Calculated properties

Q: What does a mean-field microkinetic model on optB88-vdW//rev-vdW-DF2 (worse than guessing on published processes) give for thermal ALD of TiSi2 on Si/Ti-terminated C54-TiSi2(131) (axes a < b < c) from Ti(CH3CH(CH3)O)4, then SiH4 (doses: 10 Pa for 2 s then 100 Pa for 10 s, with 5 s purges) (remark: this model missed its lab check; growth from the precursor alone may be false; the model has no sink for the precursor's carbon, so any that stays limits growth; saturation is unsure, as dense layers rebuild the surface; no growth of TiSi2, with solid SiC favoured; that may be false, as this functional puts deposition too far uphill)?
A: The net Si GPC at 100 °C is 0.00 atoms/nm², the net Ti GPC at 100 °C is 0.00 atoms/nm², the net Si GPC at 200 °C is 0.00 atoms/nm², the net Ti GPC at 200 °C is 0.00 atoms/nm², the net Si GPC at 300 °C is 0.00 atoms/nm² and the net Ti GPC at 300 °C is 0.00 atoms/nm².